Compound, Functional, Result
Mo(CH2CHCH)Cp(CO)2 adsorbed on Mo(110), rev-vdW-DF2, shortest Mo_ads–Mo_surf distance 2.68 angstrom; shortest adsorbate-to-substrate C–Mo bond distance 2.14 angstrom; shortest adsorbate-to-substrate H–Mo bond distance 2.07 angstrom; shortest adsorbate-to-substrate O–Mo bond distance 2.07 angstrom; max. Mo-C bond length (adsorbate) 2.46 angstrom; longest intra-adsorbate C-C bond length 1.46 angstrom
MoNCl2/β-Mo2N(001) (mixed Mo/N termination), rev-vdW-DF2, shortest Mo_ads–Mo_surf distance 2.73 angstrom; shortest adsorbate-to-substrate Cl–Mo bond distance 2.51 angstrom; shortest adsorbate-to-substrate N–Mo bond distance 2.05 angstrom; d(Mo–Cl) in the adsorbate 2.40 angstrom; d(Mo–N) in the adsorbate 1.72 angstrom